Calculated properties

Calculations on TiCl4 adsorbed on W(110) (clean surface) (1.13 nm² cell) with r2SCAN+rVV10 yield a shift in the slab cell's dipole moment caused by adsorption (positive end towards vacuum counted as positive) of 0.21 e Å, a work function change upon adsorption of -0.33 eV, a zero-point energy correction to the adsorption energy of 0.01 eV and a harmonic ΔS of adsorption at 250 °C and 1 bar of -179 J/(mol K).

Calculations on a C atom (in C2H6GaO; bonded to 2 H, C and Ga) of the adsorbed product of the step O-GaEt2* + H2O → O-GaEt(OH)* + C2H6 (earlier: GaEt3 binds at O-H and loses Et as C2H6) on hydroxylated wurtzite ZnO(0001) (5.6 bridging OH/nm²) (coverage 0.92 per nm²) with PBEsol ΔSCF on r2SCAN+rVV10 geometries (remark: its lab check passed, but had no case like this; the slab has an unscreened polarization field; the slab's own field lowers the top's lines by roughly 0.2 eV against the substrate's; the product may have lower forms) yield a C 1s binding energy (referenced to the vacuum level of the adsorbate-free surface, calibrated to one measured line) of 287.69 eV.

With rev-vdW-DF2, we obtain for MoCl4* → MoCl3* + Cl* on Mo(110) precovered with 8.0 Cl/nm² (1.12 nm² cell) (remark: this method missed its lab check on clean surfaces' barriers; the barrier may be far too high, as the path may not begin at the reactant's lowest pose) a difference in gas-referenced transition-state energy between the covered and clean surfaces (covered − clean) of 5.26 eV.

Calculations on Zr-alloyed polar Pca2₁ HfO2 with Zr on 75% of cation sites (stress-free, one quasi-random Zr24Hf8O64 cell, single domain, axis 1 the long one and 3 along the polarization as counted from fluorite) with hybrid DFT (HSE06) (remark: not checked against measurements) yield an elastic modulus C44 of 92 GPa, an elastic modulus C55 of 86 GPa and an elastic modulus C66 of 126 GPa.